According to r²SCAN, BaMg12 in I4/mmm has a modulus of elasticity in shear of 25.1 GPa, a Young modulus of 60.5 GPa, a Poisson's ratio (μ) of 0.20, a theoretical density of 2.15 g/cm^3, a bulk modulus −V(∂P/∂V) of 34.2 GPa and an AU of 0.26.
At the r²SCAN level, InRh4Zr3 in Pmma shows a 5p-projected electron count per In site in the occupied bands of 2.3 and a centre of gravity of the occupied In 5p states with respect to the Fermi energy of -3.48 eV.
At the r²SCAN + spin-orbit coupling level, RbLiSnS2 in C2/m shows a spin-splitting energy ΔE (VB) of 0.00 meV, a coefficient α of the SOC-induced valence-band spin splitting of 0.00 eV Å, an energy separation of the spin-split conduction bands of 0.00 meV and a k-linear conduction-band spin-splitting coefficient of 0.00 eV Å.
At the r²SCAN shifted to the HSE06 gap level, KCs2IF8 in I-4m2 shows a direct absorption onset at α = 1 μm⁻¹ of 5.57 eV, a computed optical absorption onset relative to Eg of 0.02 eV, a direct absorption onset at α = 10 μm⁻¹ of 5.57 eV, an α at 589 nm (direct transitions only) of 0.00 per μm and an ideal solar conversion efficiency of a 0.5 micron thick PV cell without phonon-assisted absorption of 0.0 %.